Task: estimate the r2SCAN+rVV10 result for the band of the bend of OH bonded to two Al (mixed with the bend of OH bonded to two Al and Hf; the lower in wavenumber of 2 such; one mode per cell) at the reacting site after the step O-H* + HfBr4 → O-HfBr3* + HBr on hydroxylated α-Al2O3(0001) slab bearing 15.3 bridging OH per square nanometer of surface (computational cell 1.4 nm² in area) (remark: such values missed their lab check in r2SCAN+rVV10; the product may have lower forms).
Answer: ω_harm 858 cm-1

Task: estimate the rev-vdW-DF2 result for the band of the bend of OH bonded to Si (mixed with the Si-O stretch of OH bonded to Si; motion of the slab's own bonds; the 2nd highest in wavenumber of 3 such; one mode per cell) at the reacting site before the step O-H* + O-Si(nPr)Cl2* → (O)2Si(nPr)Cl* + HCl (earlier: Si(nPr)Cl3 binds at O-H and loses Cl as HCl) on amorphous SiO2 with a surface OH density of 4.1 nm⁻² (computational cell 1.5 nm² in area) (remark: such values missed their lab check in r2SCAN+rVV10; one small patch, and a learned potential made the glass).
Answer: ω_harm 954 cm-1

Q: What does r2SCAN+rVV10 give for the band of the Si-N stretch of N bonded to two C, Hf and Si (one mode per cell) at the reacting site after the step HfCp(NMe2)3 → Hf(C5H5)(NMe2)2* + NMe2* on adsorbate-free Si(100) with tilted dimers in a p(2×2) arrangement (computational cell 1.2 nm² in area) (remark: the product may have lower forms)?
A: The ω_harm is 561 cm-1 and the ν̃_harm with H replaced by ²H is 525 cm-1.

Task: estimate the rev-vdW-DF2 result for the band of the Si-N stretch of NH2 bonded to Si (2 modes per cell) at the reacting site before the step N-H* + SiMe2(NMe2)2 → N-SiMe2(NMe2)* + HNMe2 on β-Si3N4(0001) with 6.0 NH2 and 6.0 NH per nm² (1.5 nm² cell) (remark: such values missed their lab check in r2SCAN+rVV10).
Answer: ω_harm (intensity-weighted mean) 811 cm-1

Q: What does r2SCAN+rVV10 give for a gain peak (mostly the bend of OH bonded to two Hf) in the infrared difference spectrum (after less before, reacting groups only, field normal to the surface, 20 cm-1 line width) of the step O-HfCl3* + H2O → O-HfCl2(OH)* + HCl (earlier: HfCl4 binds at O-H and loses Cl as HCl) on amorphous HfO2 with a surface OH density of 6.7 nm⁻² (computational cell 1.2 nm² in area) (remark: such values missed their lab check in r2SCAN+rVV10; one small patch, and a learned potential made the glass; the product may have lower forms)?
A: The ω_harm is 1298 cm-1.

Task: estimate the PBEsol at r2SCAN's lattice result for N on O's site next to Sr on Zr's site in monoclinic ZrO2 (P21/c) (charge +3, at a 3-fold site of O, C1 symmetry, local vibrational mode: the highest of 2) (remark: its lab check passed, but had no case like this).
Answer: harmonic vibrational wavenumber 1239 cm-1

Q: What does r2SCAN+rVV10 give for the band of the Ru-C stretch of C bonded to O, Ru and two W (the lower in wavenumber of 2 such; one mode per cell) at the reacting site after the step Ru(dmbd)(CO)3 → Ru(dmbd)(CO)2* + CO* (dmbd = 2,3-dimethylbutadiene) on clean W(110) surface (computational cell 1.1 nm² in area) (remark: such values missed their lab check in r2SCAN+rVV10; the product may have lower forms)?
A: The ω_harm is 461 cm-1 and the ν̃_harm with H replaced by ²H is 460 cm-1.

Task: estimate the rev-vdW-DF2 result for the band of the scissor of CH2 bonded to C and two Ru (2 modes per cell) at the reacting site after the step Et* → CH2=CH2* + H* (earlier: Et is adsorbed alone) on clean Ru(0001) surface (computational cell 1.0 nm² in area) (remark: such values missed their lab check in r2SCAN+rVV10; the product may have lower forms).
Answer: ω_harm (intensity-weighted mean) 1389 cm-1

Q: What does PBEsol at r2SCAN's lattice give for the complex formed by an iron substitutional on gallium and a beryllium interstitial in wurtzite GaN (#186) (charge 0, Cs symmetry, local vibrational mode: the 3rd highest of 4 found about its light atoms, in a phonon gap) (remark: its lab check passed, but had no case like this)?
A: The harmonic vibrational wavenumber is 403 cm-1.

Task: estimate the DFT-PBEsol result for the band of the bend of CH bonded to two C and Ru (the 6th highest in wavenumber of 6 such; 3 modes per cell) at the reacting site after the step Ru(EtCp)2 → C14H17Ru* + H* (Ru(EtCp)2 dissociates at a C-H bond of an ethyl's CH3) on Ir(111) covered by a quarter monolayer of fcc-hollow O in a (2×2) structure (computational cell 1.0 nm² in area) (remark: such values missed their lab check in r2SCAN+rVV10; the product may have lower forms).
Answer: ω_harm (intensity-weighted mean) 790 cm-1